Formula  System  Functional  Transition-state Bader charge of the reacting Ru atom [e]  Transition-state Bader charge of the reacting C atom [e]  Transition-state Bader charge of the reacting S atom [e]
clean Ru(0001) surface  reaction C6H13S* → C6H13* + S* at a full inhibitor layer of hexanethiol (bound by HexSH → C6H13S* + ½ H2; 5.7 per nm²), supercell area of 1.57 nm²  r²SCAN+rVV10  0.13  -0.15  -0.46